Computed values

SnSi2O6 in C2, at 16 GPa by PBE0@PBE -> calculated bandgap energy 5.8 eV
ScAlN2 in #156, under 3 GPa pressure by DFT (PBE) -> frequency of the lowest Γ-point optical mode (negative values denote imaginary frequencies) 203.0 cm^-1, direction-averaged optical dielectric constant 5.865
zirconium titanate in #115, under 5 GPa pressure by DFT (PBE) (remark: doubtful) -> effective mass of electrons 1.01 m_e
orthorhombic stannous fluoride by HSE06@PBE -> calculated bandgap energy 4.0 eV
GeZrO3 in #221 by DFT (PBE) -> calculated bandgap energy 1.4 eV
Sc2GaAlS6 in #146, under uniaxial strain of +2% in the [0001] direction by DFT (PBEsol) -> E_strain 2.172 meV/atom, uniaxial stress (tension positive) 1.821 GPa
GaAl2As3 in P3m1, on the lattice of GaAl2P3 by DFT (PBEsol) -> frequency of the lowest Γ-point optical mode (negative values denote imaginary frequencies) 47.09 cm^-1, direction-averaged optical dielectric constant 9.950
Al2B3N4P in #44 by PBE+D3 -> effective mass of electrons 0.52 m_e